Computed values

PBEsol at r²SCAN's lattice predicts that a Cl-for-As substitution in zinc blende GaAs (charge 0, C2v symmetry) has a mean bond length d_Cl–Ga from the defect Cl to its 2 nearest Ga atoms (64-atom host supercell, 1×1×1 k-mesh) of 2.415 Å.